{"compound": "CdSe", "space_group": "P42/mnm", "system": "+2.4% shear strain between [110] and [001]", "method": "r2SCAN meta-GGA", "lowest ω_opt(Γ) (< 0 if imaginary) [cm^-1]": 11.40}
{"compound": "trigonal niobium vanadium ruthenium nitride NbV2RuN4", "space_group": "P3m1", "method": "PET-MAD-S 1.6 (machine-learned potential)", "bulk modulus B [GPa]": 302}
{"compound": "Rb4STe", "space_group": "R-3m", "method": "r2SCAN meta-GGA", "remark": "without LO-TO splitting", "top zone-centre optical mode [cm^-1]": 163}
{"compound": "Cu2Sc2STe3", "space_group": "C2", "method": "r²SCANh+SOC", "calculated energy band gap [eV]": 0.35}
{"compound": "MgRh2In", "space_group": "Fm-3m", "method": "PBEsol+D3(BJ)-ATM", "average DOS within approximately ±0.2 eV of the Fermi level [states/eV per atom]": 0.323}
{"compound": "monoclinic intermetallic Pt4Au", "space_group": "C2/m", "method": "OFR2", "mean atomic volume [Å3/atom]": 15.5}
{"compound": "monoclinic InNaSTe", "space_group": "Cc", "method": "PET-MAD-S 1.6+D3(BJ) (machine-learned potential)", "bulk modulus B [GPa]": 25}
{"compound": "tetragonal intermetallic CoIrAg", "space_group": "I4mm", "method": "DFT (PBEsol)", "average DOS within approximately ±0.2 eV of the Fermi level [states/eV per atom]": 1.189, "mean Fermi velocity ⟨vF⟩ [10⁵ m/s]": 2.737, "spin polarisation near the Fermi level [%]": -4.17, "shear modulus (VRH average) [GPa]": 85.81, "Hill-averaged Young's modulus [GPa]": 224.4, "elastic constant C11 [GPa]": 342.0}
{"compound": "orthorhombic intermetallic Mn6MoW2", "space_group": "Fmmm", "method": "r2SCAN meta-GGA", "remark": "doubtful", "ρ [g/cm^3]": 10.28, "avg. NN distance rNN [angstrom]": 2.620, "lattice parameter along the a axis [angstrom]": 4.482, "lattice parameter b [angstrom]": 8.508, "length of lattice vector c [angstrom]": 13.45, "average nearest-neighbor distance around Mo (CN = 14) [angstrom]": 2.819}
{"compound": "tetragonal intermetallic Lu3Ru2In", "space_group": "P4/mmm", "method": "DFT (PBEsol)", "mean atomic volume [Å3/atom]": 19.9}
{"compound": "trigonal calcium silver zinc phosphide Ca3Ag2Zn2P4", "space_group": "P-3m1", "method": "HSE06 hybrid DFT", "elastic constant C44 [GPa]": 35.33, "isotropic Poisson ratio (VRH)": 0.252, "longitudinal sound speed in the polycrystalline material [km/s]": 5.282, "vt (polycrystal) [km/s]": 3.042, "Debye temperature from elastic constants [K]": 367.6}
{"compound": "monoclinic GeO4Ti", "space_group": "C2/m", "method": "SevenNet-0 (machine-learned potential)", "mean atomic volume [Å3/atom]": 11.3}
{"compound": "tetragonal AgAsN2", "space_group": "I-42d", "method": "HSE06 hybrid DFT", "elastic constant C44 [GPa]": 73.67, "frequency of the highest optical mode at Γ in the computed cell [cm^-1]": 908.7, "isotropic Poisson ratio (VRH)": 0.328, "longitudinal sound speed in the polycrystalline material [km/s]": 5.696, "vt (polycrystal) [km/s]": 2.882, "Debye temperature from elastic constants [K]": 411.7}
{"compound": "Mg2LaAs2", "space_group": "P-3m1", "method": "HSE06 hybrid DFT", "remark": "without LO-TO splitting", "top zone-centre optical mode [cm^-1]": 276}
{"compound": "orthorhombic HgLi2Se2SiTe2", "space_group": "Fmm2", "method": "DFT (PBEsol)", "lowest ω_opt(Γ) (< 0 if imaginary) [cm^-1]": 24.97}
{"compound": "Sc4TiVNi6", "space_group": "C2/m", "method": "r2SCAN meta-GGA", "remark": "without LO-TO splitting", "top zone-centre optical mode [cm^-1]": 282}
{"compound": "rhombohedral silver indium telluride AgInTe2", "space_group": "R3m", "method": "MACE-MPA-0 (machine-learned potential)", "bulk modulus B [GPa]": 34, "measured": "AgInTe2 (chalcopyrite, I-42d): bulk modulus 29.6 GPa"}
{"compound": "tetragonal Ge2MoSb2Zr", "space_group": "P4mm", "method": "PET-MAD-S 1.6 (machine-learned potential)", "bulk modulus B [GPa]": 105}
{"compound": "MgCd4Se5", "space_group": "R3m", "system": "+1.2% biaxial strain in the (0001) plane", "method": "HSE06 hybrid DFT", "lowest ω_opt(Γ) (< 0 if imaginary) [cm^-1]": 26.54}
{"compound": "rhombohedral AsI6Li2Tl", "space_group": "R-3", "method": "MACE-MPA-0 (machine-learned potential)", "E_f [eV atom⁻¹]": -0.83}
{"compound": "tetragonal intermetallic AgIr7", "space_group": "P4/mmm", "system": "under biaxial strain of -0.5% in the (110) plane", "method": "HSE12s+SOC", "calculated energy band gap [eV]": 0.00}
{"compound": "orthorhombic As3SSc4", "space_group": "Cmmm", "system": "using the Sc4As3Se cell parameters", "method": "DFT (PBEsol)", "lowest ω_opt(Γ) (< 0 if imaginary) [cm^-1]": 110.9}
{"compound": "tetragonal intermetallic Y3Li2Ag", "space_group": "P4/mmm", "method": "DFT (PBEsol)", "bulk modulus B [GPa]": 42}
{"compound": "rhombohedral vanadium iron aluminum silicide VFe4AlSi2", "space_group": "R-3m", "system": "under biaxial strain of -1.5% in the (10-10) plane", "method": "DFT (PBEsol)", "lowest ω_opt(Γ) (< 0 if imaginary) [cm^-1]": 197.3}